compound & symmetry & system & functional & remark & result \\
\hline
magnesium silver silicide Mg$_{7}$AgSi$_{4}$ & Cm & middle pair & DFT (LDA) & - & density of states within about 0.4 eV of the Fermi level 0.284 states/eV per atom \\
Sc$_{2}$PdCu intermetallic & P4/mmm & (110)-oriented surface, slab thickness = 4.6 Å & r2SCAN+SOC & - & surface energy 1.3 J/m² \\
zirconium copper telluride Zr$_{6}$CuTe$_{2}$ & P-62m & (10-10)-oriented surface, slab thickness = 13.1 Å & r2SCAN+SOC & - & work function 3.6 eV \\
ScNi2P2 & I4/mmm & neutral Sc-on-Ni antisite, 25-atom cell & vdW-DF2 & - & density of states within about 0.4 eV of the Fermi level 0.422 states/eV per atom \\
Sc$_{2}$Co$_{3}$Au$_{4}$ intermetallic & Fmmm & - & DFT-PBEsol & - & density of states within about 0.4 eV of the Fermi level 0.764 states/eV per atom; spin polarisation near the Fermi level -39.43 %; largest spin moment on one atom 1.494 μB \\
Ta$_{2}$Ru intermetallic & P4/mmm & - & BEEF-vdW & - & density of states within about 0.2 eV of the Fermi level 0.872 states/eV per atom \\
cesium potassium palladium hydride CsKPdH$_{2}$ & I4mm & (110)-oriented surface, slab thickness = 9.0 Å & TPSS & doubtful: it includes the strain energy of another functional's geometry & surface energy 0.1 J/m² \\
RhNiP & P-62m & (10-10) surface, 5.1 Å film & PBEsol+DMFT & - & largest lasting moment of a d shell in the paramagnet 0.090 μB; largest instantaneous moment of a d shell 1.188 μB; mass enhancement of the quasiparticles 1.230 \\
TaMnFe$_{2}$Co$_{4}$As$_{4}$ & Pm & - & rMS-RPBEl & - & density of states within about 0.4 eV of the Fermi level 0.576 states/eV per atom; spin polarisation near the Fermi level -13.60 %; largest spin moment on one atom 3.580 μB \\
cadmium strontium calcium oxide CdSr$_{2}$Ca$_{2}$O$_{5}$ & Cm & - & PBEsol+D3 & doubtful: it includes the strain energy of another functional's geometry & energy of formation -2.7 eV per atom \\
PbAt2 & P63mc & sheet, 2 layers & r2SCAN+rVV10 & - & ionization potential 6.0 eV \\
In$_{2}$STe$_{2}$ & Cm & neutral point defect V$_\text{S}$, supercell size: 35 atoms, reference: pure elements & PET-OMat-S (machine-learned potential) & - & defect formation energy 1.1 eV \\
Ni2AgIn & P-3m1 & (10-10) surface, 14.6 Å film & DFT (LDA) & - & work function 4.5 eV \\
Ti$_{4}$N$_{4}$SO & Cm & - & DFT-r2SCAN & - & mean distance from O to its 2 nearest neighbours 1.818 Å; mean distance from S to its 2 nearest neighbours 2.289 Å \\
Mg4PdAl & - & (100) film, about 10 Å thick & DFT-PBEsol & - & lattice constant a 5.159 Å; lattice constant b 6.721 Å; mean distance to the nearest neighbour 2.685 Å; height between the outermost atoms 8.605 Å \\
AcOCl (actinium oxychloride) & P4/nmm & (100)-oriented surface, slab thickness = 8.4 Å & DFT-HSE06 & - & surface energy 0.7 J/m² \\
Sn$_{3}$S$_{5}$Se & - & point defect Bi$_\text{S}$ (site 2 of 2) in a sheet, 1 in every 20 substituted & DFT-PBEsol & - & net spin moment of the cell 1 μB; largest spin moment on one atom 0.226 μB \\
D022 NbAl3 & I4/mmm & As substituting for Nb, 20% As & DFT-r2SCAN & - & lattice constant a 3.865 Å; lattice constant c 8.687 Å; mean distance from the doped site to its 12 nearest neighbours 2.940 Å; change in volume per atom 2.930 % \\
magnesium rhodium platinum boride MgRh$_{2}$PtB & P4/mmm & - & SOGGA11 & - & density of states within about 0.4 eV of the Fermi level 0.638 states/eV per atom \\
MgY$_{3}$Pd$_{2}$CuAl$_{2}$ & Amm2 & - & DFT-HSE06 & - & density of states within about 0.4 eV of the Fermi level 0.508 states/eV per atom \\
scandium aluminum niobium oxide Sc$_{2}$AlNbO$_{7}$ & Cm & (010)-oriented surface, slab thickness = 8.9 Å & DFT-HSE06 & - & ionization potential 7.4 eV \\
L12 PtCu$_{3}$ (311) surface & - & slab thickness = 4.4 Å & DFT-PBEsol & - & work function 5.1 eV \\
cesium platinum hydride Cs$_{2}$PtH$_{4}$ & P4$_{2}$/mnm & - & DFT (LDA) & - & calculated band gap 3.1 eV \\
NbPd intermetallic & - & thin (101)-oriented layer, slab thickness ca. 9 Å, Miller indices {111} in the underlying cubic lattice, Ta substitution at the outermost Nb positions & DFT-r2SCAN & - & calculated band gap 0.0 eV \\